Task: estimate the HSE06 result for O2 Si1 (space group P6_322, no. 182) (-3% [1-100] uniaxial strain, lateral dimensions fixed) (remark: doubtful).
Answer: hole mass (harmonic mean over directions) 1.852 m_e

Q: What does PBEsol give for Y2Co4Si3P (space group P4mm) (spins ferromagnetic)?
A: The density of states within about 0.2 eV of the Fermi level is 0.626 states/eV per atom, the spin polarisation near the Fermi level is 15.67 % and the largest spin moment on one atom is 0.319 μB.

Q: What does PBEsol give for Ge1 Hf1 O8 Si2 (space group P3, no. 143) (+1.6% (0001) biaxial strain)?
A: The volume is 19.3 Å³ per atom.

Q: What does PET-OMat-S (machine-learned potential) give for Cu1 Pd5 (space group R32, no. 155)?
A: The formation energy is -0.02 eV per atom.

Q: What does mBEEF give for Al1 Ga1 Mg1 S1 Se2 Te1 (space group P1, no. 1) (P1 atomic arrangement with 50% mixed pairs)?
A: The theoretical band gap is 2.33 eV.

Q: What does HISS give for MnCo2Ir2ZnGa2 (space group P4mm)?
A: The magnetic moment is 1.00 μB per atom.

Q: What does ωB97X give for C4 N4 Ni1 Zn1 (space group P4_2/mcm, no. 132)?
A: The theoretical smallest direct gap is 10.52 eV.

Task: estimate the MACE-MPA-0 (machine-learned potential) result for Fe1 Ge1 Re1 (space group P6_3/mmc, no. 194).
Answer: volume 13.4 Å³ per atom

Task: estimate the EAM (force field) result for Ag4Cu5 (space group I4/mmm) (remark: doubtful: it relaxed to a cell whose proportions differ from the given one's by over 8%).
Answer: bulk modulus 116 GPa

Q: What does LDA give for Ba2 Br1 K1 O6 (space group Fm-3m, no. 225)?
A: The formation energy is -1.85 eV per atom.

Q: What does r2SCAN give for Au1 Ni5 Pt4 (space group P4/mmm, no. 123)?
A: The magnetic moment is 0.58 μB per atom.

Q: What does r2SCAN give for Co9 Ga1 Sc2 (space group P4/mmm, no. 123) (remark: doubtful: it includes the strain energy of another functional's geometry)?
A: The formation energy is -0.05 eV per atom.